ScTlGeCl6 (space group P312), (11-20) surface, 6.7 Å film by PET-OMat-S (machine-learned potential) → surface energy 0.09 J/m²